First-principles data

With r2SCAN, we obtain for Bi substituting for Sn in MgSnF6 (R-3) (1 in 4) a theoretical maximum bandgap in the neighbourhood of the Fermi energy of 3.577 eV and a theoretical HOMO-LUMO gap of 0.579 eV. Calculations on Cd3ZnS3Te (P1) with r2SCAN yield a theoretical maximum bandgap in the neighbourhood of the Fermi energy of 0.999 eV and a theoretical HOMO-LUMO gap of 0.999 eV. With GW (G₀W₀@r2SCAN), we obtain for selenium on the sulfur site (next to 2 Hg and 2 Zn) in MgHg3Zn2S6 (Cm) (on 1 of 18 sublattice sites) a theoretical maximum bandgap in the neighbourhood of the Fermi energy of 1.460 eV and a theoretical HOMO-LUMO gap of 1.460 eV. Calculations on a neutral antimony vacancy defect in Mg2ScSbO6 (R3) (40 atoms per supercell) with GW (G₀W₀@r2SCAN) yield a theoretical maximum bandgap in the neighbourhood of the Fermi energy of 2.968 eV and a theoretical HOMO-LUMO gap of 1.167 eV. Calculations on a neutral strontium vacancy defect in Sr3Ga3Ge2TaO14 (P321) (46 atoms per supercell) with r2SCAN yield a theoretical maximum bandgap in the neighbourhood of the Fermi energy of 3.755 eV and a theoretical HOMO-LUMO gap of 0.132 eV. With HSE12, we obtain for B4PAsSb2 (Pmm2) a theoretical maximum bandgap in the neighbourhood of the Fermi energy of 1.210 eV and a theoretical HOMO-LUMO gap of 1.210 eV. With DD-RSH-CAM, we obtain for boron on the aluminum site in WAlO4 (C2/m) (on 1 of 8 sublattice sites) (remark: doubtful: the cells may differ in a second way, such as a distortion that only some of them made, so their differences needn't come from the stated change) a theoretical maximum bandgap in the neighbourhood of the Fermi energy of 2.721 eV and a theoretical HOMO-LUMO gap of 2.721 eV. Calculations on GeSH2 (Cm) with B3PW91 yield a theoretical maximum bandgap in the neighbourhood of the Fermi energy of 3.524 eV and a theoretical HOMO-LUMO gap of 3.524 eV. With PBEsol, we obtain for a neutral H interstitial in Zn2CdTe3 (Cmc21) (36-atom cell) a theoretical maximum bandgap in the neighbourhood of the Fermi energy of 0.886 eV and a theoretical HOMO-LUMO gap of 0.000 eV. With HSE06, we obtain for a neutral Al vacancy in LiCd2AlSe4 (I-4) (40-atom cell) (remark: doubtful: the run may have ended in a false, metastable or unconverged electronic or spin state) a theoretical maximum bandgap in the neighbourhood of the Fermi energy of 1.175 eV, a theoretical HOMO-LUMO gap of 0.000 eV and a maximum local spin moment of 0.221 μ_B. With HSE06, we obtain for sulfur on the phosphorus site (next to 4 In) in In4GaP4As (I-4m2) (on 1 of 12 sublattice sites) a theoretical maximum bandgap in the neighbourhood of the Fermi energy of 1.031 eV and a theoretical HOMO-LUMO gap of 0.000 eV. With vdW-DF2, we obtain for Sn3Br2I4 (P-3m1) a theoretical maximum bandgap in the neighbourhood of the Fermi energy of 1.826 eV and a theoretical HOMO-LUMO gap of 1.826 eV.